* ordered Hf0.5Zr0.5O2 [Pc], pair made of lanthanum on the zirconium site and aluminum on the hafnium site, polar orthorhombic phase, Hf and Zr in alternate (001) planes, charge -1, spin 1/2, about C1 symmetry, nucleus: Hf with 7 O at 2.02 to 2.35 Å, 3.65 Å from the atom with the most spin: PBEsol on HSE06 geometries (remark: this charge is never the stable one) Voronoi spin population of the atom 0.000 electrons
* amorphous Ga-Zn oxide (Ga:Zn = 2:1), Ga atom (bonded to 4 O at 1.82 to 1.92 Å) (the lower in coupling of 2 such), defect-free, quenched sample 7: DFT-r2SCAN (remark: such values missed their lab check; a learned potential made the glass) ⁷¹Ga quadrupole coupling constant (C_Q) -14.9 MHz, asymmetry parameter of the nuclear quadrupole interaction 0.28
* amorphous Si2N2O with NH2, OH and NH at 1.7, 3.4 and 3.4 per nm² respectively, recoil ejection of Si(NH2) from the surface, E_recoil = 21.56 eV applied to Si(NH2) as a whole, directed along the outward surface normal, 2 Si-O and 1 Si-N surface bonds, Si 2.33 Å below the topmost atom, 1.18 nm² cell, 0 K, single trajectory: r2SCAN molecular dynamics (remark: a learned potential made the glass) magnetic moment summed over the atomic spheres of the Si(NH2) at 5.59 fs 0.00 μ_B, magnetic moment summed over the atomic spheres of the Si(NH2) at 11.47 fs 0.00 μ_B, magnetic moment summed over the atomic spheres of the Si(NH2) at 19.14 fs 0.40 μ_B, magnetic moment summed over the atomic spheres of the Si(NH2) at 29.23 fs 0.13 μ_B, magnetic moment summed over the atomic spheres of the Si(NH2) at 39.73 fs 0.00 μ_B, magnetic moment summed over the atomic spheres of the Si(NH2) at 51.73 fs 0.00 μ_B
* cassiterite (SnO2), pair made of nitrogen on the oxygen site and nitrogen on the oxygen site, charge -1, spin 1/2, about Cs symmetry, nucleus: Sn with 1 N at 2.01 Å and 5 O at 2.09 to 2.10 Å, 3.57 Å from the atom with the most spin: r2SCAN on HSE06 geometries (remark: the isotropic part lacks core polarization) ¹¹⁹Sn isotropic hyperfine parameter 45.5 MHz, anisotropic ¹¹⁹Sn hyperfine coupling constant b (A∥ = a + 2b) 1.11 MHz
* diamond cubic Si [Fd-3m], pair made of a sulfur substitutional and a gold substitutional, most favourable atomic arrangement for each defect charge: DD-r2SCAN (remark: the spin is unsure) (+1/0) charge transition level above the VBM 0.52 eV, pressure coefficient of the (+1/0) charge transition level with respect to the valence band edge -3 meV/GPa, d(EC − ET)/dp, +1/0 level -14 meV/GPa
* gas-phase dissociative ionization e⁻ + AsH(OiPr)2 → As(OiPr)2 + H⁺ + 2 e⁻: ωB97M-V//ωB97X-D3(BJ) (remark: not checked against measurements) 0 K thermochemical threshold energy 16.33 eV
* reaction Ti(CH3)Cl3* + Al* → Ti(CH3)Cl2* + AlCl* on Al-terminated γ-TiAl(110) precovered with 17.5 Al per nm², periodic surface cell of 1.37 square nanometres: rev-vdW-DF2 (remark: this method missed its lab check on clean surfaces' barriers; only an estimate, as no saddle converged; it binds differently on the clean surface; the top lies below the separated reactants or products) ETS(covered) − ETS(clean), both relative to the gas phase 1.49 eV
* aqueous oxidation of the Si-H bond of SiH2(GeH3)-H (a SiGe cluster model) by H2O2 with NH3, stepwise oxidation mechanism, with 3 additional explicit waters, etchant as a preformed complex at 1 M: ωB97M-V/SMD//B3LYP-D4 (remark: this method missed its lab check; the change with temperature is unreliable) ΔG‡(80 °C, largest rise from reactants or any earlier minimum) 123.2 kJ/mol, common logarithm of the transition-state theory (TST) rate per bond per second with 1 molar pre-associated etchant at 80 °C -5.4
* bare Ag(111) surface, ordered monolayer of the sulfonic acid C6H6O3S (R-SO3H → RSO3* + ½ H2, R = phenyl), 3.97 molecules/nm², 2 per cell: rev-vdW-DF2 average number of bonds formed with the substrate 3 per molecule, average O–Ag bond length (molecule–surface) 2.32 Å
* surface formed by adsorbing 21.3 O per nm² on clean NiSi(010) (Miller indices in the Pnma cell whose shortest axis is b), removal of one surface atom as SiO(g), in-plane supercell area: 1.13 nm2: r2SCAN+rVV10 (remark: not checked against measurements; a rebuilt layer, which a real surface needn't reach; an upper bound; the starting surface has a lower form) lowest-energy removal cost among the sites examined, any ligands taken off the surface 7.61 eV
* amorphous In-Zn-O with In:Zn = 1:1, O atom (bonded to 2 In and 2 Zn; 3.33 Å from the defect) at an O vacancy (charge +2; the missing O was bonded to 2 In and 2 Zn; nearest metals Zn at 2.4 Å, In at 2.5 Å, Zn at 2.7 Å, In at 2.8 Å and Zn at 2.9 Å): DFT-r2SCAN (remark: not checked against measurements; a learned potential made the glass; without the cell's charged background, about 0.2 eV higher per unit of positive charge; with the core hole its sign may differ) initial-state O 1s core-level shift (CLS) from the mean O binding energy in the defect-free film -0.01 eV, O 1s binding energy shift in the initial-state approximation, relative to the same atom without the defect 0.11 eV
* BN [F-43m], C on N's site next to Mg on B's site, charge +1, spin 1/2, about C1 symmetry: r2SCAN on HSE06 geometries (remark: probably depends on the cell's size) net unpaired spin on all boron atoms combined -0.01 electrons, net unpaired spin on all carbon atoms combined 0.02 electrons, net unpaired spin on all magnesium atoms combined 0.01 electrons, net unpaired spin on all nitrogen atoms combined 0.98 electrons
* 3C-SiC:Tl (F-43m, [Tl] = 3.0×10²¹ cm⁻³, 6.25% of C sites), neutral dopants on a regular lattice, r2SCAN cell of the dopant-free crystal, SOC off: TASK on r2SCAN geometries (remark: not checked against measurements) mag. moment/dopant 0.13 μ_B, Tl local moment 0.03 μ_B, spin moment on the atoms adjacent to Tl 0.02 μ_B
* hydroxylated α-Al2O3(0001), with 15.3 bridging OH per nm², band of the bend of OH bonded to two Al (the higher in wavenumber of 2 such; 2 modes per cell) at the reacting site before the step O-SiMe3* + TiCl4 → O-TiCl3* + SiMe3Cl (earlier: SiMe3(NMe2) binds at O-H and loses NMe2 as HNMe2), 1.4 nm² cell: r2SCAN+rVV10 (remark: such values missed their lab check in r2SCAN+rVV10) harmonic frequency ω of the band's lowest-frequency mode 949 cm^-1, highest harmonic frequency in the band 967 cm^-1
* GeS2 glass, reaction Ge-S + H2S → Ge-SH + H-S of one molecule with one Ge-S bond, minimum over the sampled bonds of this type: r2SCAN on r2SCAN+rVV10 geometries (remark: barely checked against measurements; a learned potential made the glass; probably about 0.2 eV too low, to judge by coupled cluster on molecules; the attacked bond doesn't fully break) energy of the transition state with respect to the separated reactants (free molecule and glass) 0.01 eV
* MgO [Fm-3m], boron on the oxygen site, neutral charge state, spin moment 3 μB, defect density 1×10²⁰ cm⁻³: HSE06 (partly with r2SCAN force constants) + T-matrix and Boltzmann transport (remark: the same calculation in r2SCAN missed its lab check; leaves out scattering by the defect's spin or reorientation) reduction in lattice thermal conductivity at room temperature 14 %, 300 K thermal resistivity rise due to defects 3.1 m K/kW
* amorphous Ga-Zn-O with Ga:Zn = 1:5, O atom (bonded to 4 Zn; 3.87 Å from the defect) at interstitial H (charge -1; as a hydroxyl; nearest metals Zn at 2.4 Å, Zn at 2.5 Å, Zn at 2.5 Å, Zn at 2.8 Å and Zn at 3.1 Å): LAK on r2SCAN geometries (remark: such values missed their lab check; a learned potential made the glass; it may ionize in a larger cell; metals trap two of the electrons, and in HSE06 such forms are almost never as stable as charge +1) oxygen-17 quadrupolar coupling C_Q -1.66 MHz
* Pca2₁ Hf0.5Zr0.5O2 with 12.5% Gd on cation sites, compensated by vacancies on 3.12% of O sites, on a (001) polar-phase template at -2% epitaxial strain, in its own energetically favored orientation, one Hf14Zr14Gd4O62 quasirandom configuration: DFT-PBEsol (remark: not checked against measurements) energy relative to the polar orthorhombic Pca2_1 film -23.0 meV per formula unit
* bilayer of GaSe-type Ga2SeTe (Te-Ga-Ga-Se from the bottom) on ZrSe2 in AbC BaaB stacking, stacking written from the bottom layer up, anion sites capitalized, lattice mismatch fully accommodated by strain: rev-vdW-DF2 with spin-orbit coupling (remark: not checked against measurements; rough, as the gap is nearly or fully closed) VBM at Γ relative to the vacuum level above -5.000 eV, layer 1 contribution to the VBM (layers counted from the bottom) 2 %, layer 2 contribution to the VBM (layers counted from the bottom) 98 %, E_CBM(M) − E_vac (top side) -5.311 eV, contribution of layer 1 from the bottom to the conduction band minimum 98 %, contribution of layer 2 from the bottom to the conduction band minimum 2 %
* hexagonal La2O3 [P-3m1], pair made of an oxygen interstitial and silicon on the lanthanum site, charge +2, spin 1/2, about Cs symmetry, nucleus: La with 7 O at 2.33 to 2.69 Å, 3.55 Å from the atom with the most spin: DFT-HSE06 Voronoi spin population of the atom 0.007 electrons, s-projected spin magnetization within the atom's PAW sphere 0.001 electrons, spin-up minus spin-down p occupation in the atom's PAW sphere 0.004 electrons, f component of the site's PAW-sphere spin magnetisation 0.001 electrons
* amorphous phase of In-Ga-Zn-O with 3:2:1 cation stoichiometry, O atom (neighbours Ga at 1.83 Å (which has 4 O), Zn at 2.13 Å (6 O), In at 2.23 Å (5 O), In at 2.29 Å (6 O)), undefected host, quenched structure no. 5, broadening width 1 eV, energies corrected to reproduce the experimental peak in ZnO: r2SCAN with half a core hole (remark: not checked against measurements; a learned potential made the glass) oxygen K-edge photoabsorption cross section at peak 1 of 2 1.05 Mb, O K-edge absorption cross section at the 2nd of 2 peaks 1.12 Mb
* a-InGaZnO4 surface at a coverage of 6.9 OH/nm², band of the symmetric C-H stretch of CH3 bonded to C (one mode per cell) at the reacting site before the step O-H* + O-ZnEt* → (O)2Zn* + C2H6 (earlier: ZnEt2 binds at O-H and loses Et as C2H6), slab model with a cell area of 1.2 nm²: DFT-PBEsol (remark: such values missed their lab check in r2SCAN+rVV10; one small patch, and a learned potential made the glass) harmonic vibrational frequency 2923 cm^-1
* GaSb (110) surface, otherwise clean, reaction H* + H* → H2(g) (recombinative desorption) at two top atoms that face each other across a trough (Ga-H and Sb-H), 1.58 nm² simulation cell: r2SCAN+rVV10 ΔZPE‡ -0.09 eV, zero-point vibrational energy (ZPVE) correction to the reaction energy for forming the separated products -0.08 eV
* beta-Si3N4, technetium on the silicon site, charge +1, spin 1, about Cs symmetry, nucleus: Si with 4 N at 1.71 to 1.75 Å, 2.95 Å from the atom with the most spin: DFT-HSE06 (remark: the isotropic part lacks core polarization) isotropic ²⁹Si hyperfine parameter A_iso -16.4 MHz, anisotropic ²⁹Si hyperfine constant b (A∥ = a + 2b) -1.36 MHz
* 14.9 HCl nm⁻² on initially bare 4H-SiC(11-20), removal of one surface atom as CCl4(g), in-plane supercell area: 1.07 nm2: HSE06//r2SCAN+rVV10 (remark: not checked against measurements; a rebuilt layer, which a real surface needn't reach; an upper bound) lowest-energy removal cost among the sites examined, any ligands taken off the surface 7.26 eV
* CH3 adsorbed on Ru(0001) precovered with 0.6 cymene per nm², 1.59 nm² cell, cymene: p-cymene: r2SCAN+rVV10//rev-vdW-DF2 (remark: the same calculation in rev-vdW-DF2 missed its lab check on clean surfaces) energy of adsorption (negative = exothermic) -2.34 eV
* bare RuO2(110) surface, reaction N2H4 → NHNH2* + H* (dissociative adsorption), 1.18 nm² simulation cell: r2SCAN+rVV10 (remark: r2SCAN+rVV10's magnetism here may be an artefact) TS bond length of the H–N bond that is cleaved 1.32 Å, lower bound on the TS imaginary frequency 1219 cm^-1
* bare (010)-oriented β-Ga2O3 surface, C atom (in C4H12NSi; bonded to 3 H and N; 2.5 Å above the adsorbate-free surface's top heavy atom) of reacted SiMe2(NMe2)2 (split into C4H12NSi (on Ga and O) and C2H6N (on Ga)), 0.73 nm⁻² coverage: r2SCAN ΔSCF on r2SCAN+rVV10 geometries (remark: not checked against measurements; the surface is metastable, as it has a lower form; other products may be lower) C 1s photoemission peak shift on the binding-energy scale, taking C coordinated to 3 H and one N in vapor-phase SiMe2(NMe2)2 as zero 1.05 eV, C 1s core-level shift in the initial-state approximation, referenced to C bonded to 3 H and N in gaseous Me2Si(NMe2)2 2.13 eV, final-state term of the C 1s CLS vs C bonded to 3 H and N in SiMe2(NMe2)2(g) -1.08 eV
* bixbyite In2O3 [Ia-3], Sc on In's site, C2-symmetric In site, charge +2, no free-carrier scattering, 1e20 defects/cm³: HSE06 (partly with r2SCAN force constants) + T-matrix and Boltzmann transport (remark: the same calculation in r2SCAN missed its lab check on dopants that give free carriers) mean rate of pure mass-difference scattering of phonons by defects at 0.5 THz 0.0053 ns⁻¹, mean rate of pure mass-difference scattering of phonons by defects at 1 THz 0.081 ns⁻¹, mean rate of pure mass-difference scattering of phonons by defects at 1.5 THz 0.40 ns⁻¹, mean rate of pure mass-difference scattering of phonons by defects at 2 THz 1.2 ns⁻¹, mean rate of pure mass-difference scattering of phonons by defects at 3 THz 6.6 ns⁻¹, mean rate of pure mass-difference scattering of phonons by defects at 4 THz 26 ns⁻¹
* aqueous In-N scission with OH⁻ as the etching species (In(OH)F(H2O)-NHIn(OH)2(H2O) cluster for InN), 3 more waters included explicitly, 1 mol dm⁻³ etchant, proceeds by hydrolysis: B3LYP-D4/C-PCM (remark: this method missed its lab check; the metal has fewer neighbors than in many solids, so may react far more easily than its film; the metal may hold too few waters; ωB97M-V's barriers on metals are below measured ones; forms with a further bridge, which can be much lower, were left out) free energy difference at 25 °C between the two points that fix the ωB97M-V barrier (upper minus lower) 60.7 kJ/mol
* solute Ge at the Mo(110)/bcc-Ta(110) CSL heterointerface, on the Mo site 1.3 Å from the interface, 1 solute atom per 0.63 nm², 9:8 surface cell match, 19.5° rotation, Ta strained by 1.1% and 1.1%: DFT-r2SCAN (remark: not checked against measurements; an idealized interface, with no sites tried inside the Ta; an atom of the conductor has entered the other material) E_seg vs. substitutional solute in bulk Mo (E_seg < 0: segregation favored) -0.06 eV
* diffusion of the interstitial C in bulk IrAl: DFT-PBEsol (remark: the same calculation in r2SCAN missed its lab check) migration energy (Em) 0.22 eV